| crystal | case | functional | remark | C_Q(¹⁷O) [MHz] |
|---|---|---|---|---|
| reduced-density amorphous InGaZnO$_4$ (ρ = 5.24 g cm⁻³) | O atom (bonded to 1 In, 2 Ga and 1 Zn; 3.48 Å from the defect) at an O vacancy holding one H (charge +1; as H on metal; the missing O was bonded to 2 In and 1 Ga; nearest metals In at 2.0 Å, Ga at 2.0 Å, In at 2.1 Å, Ga at 3.0 Å and In at 3.5 Å) | LAK on r2SCAN geometries | such values missed their lab check; a learned potential made the glass | 2.54 |